bare Si(111), with adatoms and rest atoms (2×2), surface Si atom (bonded to 3 Si, and to Al of the adsorbate; 1.1 Å below the adsorbate-free surface's top heavy atom; one of 2 alike) beside reacted AlMe2Cl (split into CH3AlCl (on Si) and CH3 (on Si)), coverage 0.65 per nm² | PBEsol ΔSCF on r2SCAN+rVV10 geometries (remark: its lab check passed, but had no case like this; the real surface's full reconstruction is left out; other products may be lower) | Si 2p3/2 core-level binding energy (CLBE, from the surface's pre-adsorption vacuum level, aligned to one measured peak): 103.98 eV | Si 2p3/2 BE shift from the substrate signal: -0.25 eV
Si0.5Ge0.5(100)-(2×1):Cl with one Cl per dimer atom, surface Si atom (bonded to Cl, Si and 2 Ge, and to N of the adsorbate; 1.9 Å below the adsorbate-free surface's top heavy atom) beside intact adsorbed aniline, θ = 0.82 nm⁻² | r2SCAN ΔSCF on r2SCAN+rVV10 geometries (remark: one random arrangement of the alloy) | Si 2p3/2 core-level binding energy (CLBE, from the surface's pre-adsorption vacuum level, aligned to one measured peak): 106.57 eV | Si 2p3/2 BE shift from the substrate signal: 1.26 eV | Si 2p3/2 initial-state shift vs. the substrate line: 1.11 eV | relaxation contribution to the Si 2p3/2 chemical shift with respect to the substrate peak: 0.15 eV
bare (0001) face of beta-Si3N4, Si atom (bonded to 4 O, and to N of the surface) of intact adsorbed Si(OEt)4, θ = 0.67 nm⁻² | PBEsol ΔSCF on r2SCAN+rVV10 geometries (remark: its lab check passed, but had no case like this; the surface is metastable, as it has a lower form; partly dissociated, with a bond stretched by over 18%) | Si 2p3/2 core-level binding energy (CLBE, from the surface's pre-adsorption vacuum level, aligned to one measured peak): 108.41 eV | Si 2p3/2 BE shift from the substrate signal: 1.68 eV
CH3-terminated amorphous SiO2 (4.1 Si-CH3 nm⁻²), surface Si atom (bonded to 2 O and C, and to O of the adsorbate; 0.4 Å below the adsorbate-free surface's top heavy atom) beside reacted Hf(OiPr)4 (split into C9H21HfO3 (on O) and C3H7O (on Si)), θ = 0.34 nm⁻² | HSE06 ΔSCF on r2SCAN+rVV10 geometries (remark: its lab check passed, but had no case like this; one small patch, and a learned potential made the glass; other products may be lower) | Si 2p3/2 core-level binding energy (CLBE, from the surface's pre-adsorption vacuum level, aligned to one measured peak): 107.42 eV | Si 2p3/2 BE shift from the substrate signal: -0.68 eV